Calculated properties

Bi1 Eu3 O14 Pb4 in R-3m | r2SCAN | mean Bader basin volume (Pb) 14.2 Å³ | mean Bader basin volume (Eu) 15.5 Å³ | mean Bader basin volume (Bi) 17.7 Å³ | mean Bader basin volume (O) 13.9 Å³
In1 Sb2 Zn2 in I4/mmm | r2SCAN+rVV10 | states at the Fermi level 0.31 per eV per atom
LaCuSeS in P21/c | r2SCAN+SOC | valence spin splitting 0.00 meV | valence spin splitting coefficient α 0.00 eV Å | conduction spin splitting 0.00 meV | conduction spin splitting coefficient α 0.00 eV Å
Li3V(HPO4)(PO4)(OH) in C2/m | r2SCAN+U shifted to the HSE06 gap | onset of direct absorption at 1 per μm 3.49 eV | calculated onset above band gap 0.04 eV | onset of direct absorption at 10 per μm 5.18 eV | direct absorption at 589 nm 0.00 per μm | efficiency of an ideal solar cell 0.5 μm thick by direct absorption 0.8 %
Ba2 Pd3 Sb4 Sn1 in P-4m2 | r2SCAN+rVV10 | resistivity times mean free path along worst axis 101 ×10⁻¹⁶ Ω m²
paraelectric LiNbO3 | r2SCAN | electron mass (in the ab plane) 0.76 m_e | electron mass (along c) 0.51 m_e
NaLa(SO4)2·H2O in P3121 | r2SCAN | field gradient Vzz (Na) -0.72 ×10²¹ V/m² | field gradient's asymmetry (Na) 0.13 | quadrupole coupling size (Na) 1.80 MHz | highest NQR line (Na) 0.904 MHz | field gradient Vzz (La) 4.82 ×10²¹ V/m² | field gradient's asymmetry (La) 0.17
I7 Rb4 Y1 in C2/m | r2SCAN+rVV10 | field gradient Vzz (Y) 5.32 ×10²¹ V/m² | field gradient's asymmetry (Y) 0.47
Pt2 Sb1 Y5 in I4/mcm | r2SCAN | field gradient Vzz (Sb) 0.40 ×10²¹ V/m² | field gradient's asymmetry (Sb) 0.00 | quadrupole coupling size (Sb) 5.28 MHz | highest NQR line (Sb) 1.58 MHz
Al1 La1 Mg2 Pd4 in R-3m | r2SCAN | quadrupole coupling size (Mg) 5.47 MHz | highest NQR line (Mg) 1.64 MHz | field gradient Vzz (Al) -0.04 ×10²¹ V/m² | field gradient's asymmetry (Al) 0.00 | quadrupole coupling size (Al) 0.159 MHz | highest NQR line (Al) 0.048 MHz
C10H6Ag2N10O6 in C2/c | r2SCAN+rVV10 | nearest neighbours (C–H) 1.08 Å | nearest neighbours (O–N) 1.24 Å | nearest neighbours (N–N) 1.30 Å | nearest neighbours (C–N) 1.33 Å | nearest neighbours (Ag–N) 2.23 Å
Y2V3O9 in P21 | r2SCAN+U | electrons per atom (filled shells, Y 4d) 1.1 | band centre from the valence band top (filled shells, Y 4d) -4.48 eV | electrons per atom (filled shells, V 3d) 2.9 | band centre from the valence band top (filled shells, V 3d) -3.91 eV | electrons per atom (filled shells, O 2p) 4.9 | band centre from the valence band top (filled shells, O 2p) -3.97 eV